Computed values

Formula; Space group; Theory; Result
C16H17NO4SZn; P2_1, #4; HSE06; calculated E_gap 3.20 eV
CaC2-III; -; HSE06; "calculated smallest valence-to-conduction band separation at the same k-point 4.14 eV; bandgap calculated with spin–orbit coupling (SOC) 3.59 eV"